First-principles data

Formula	Space group	System	Method	Remark	Result	measured
trimanganese silicide (Mn$_{3}$Si)	No. 225	-	DFT (PBEsol)	doubtful	a-axis length 5.567 Å; theoretical density 7.428 g/cm^3; ⟨d$_{NN}$⟩ 2.410 Å; minimum atomic pair distance r$_{min}$ 2.410 Å	a = 5.722 Å (DO3), density 6.6 g/cm³ (cubic, theoretical density)
Ti$_{2}$Sn$_{3}$S$_{6}$Se$_{4}$	No. 156	substitutional bismuth impurity at the selenium site (BiSe) (site 1 of 4), 1 out of 12	r2SCAN+D3(BJ)	-	a-axis length 3.615 Å; c lattice constant 30.49 Å; relative change in volume per atom 1.091 %	-
Pt$_{3}$Cu$_{8}$	No. 12	-	DFT (r2SCAN)	-	a-axis length 8.202 Å; b lattice parameter 3.713 Å; c lattice constant 9.470 Å	-
Ca$_{2}$Mg$_{5}$Y	No. 139	-	DFT (r2SCAN)	-	a-axis length 5.378 Å; c lattice constant 15.41 Å; theoretical density 2.165 g/cm^3; ⟨d$_{NN}$⟩ 3.253 Å; minimum atomic pair distance r$_{min}$ 3.216 Å	-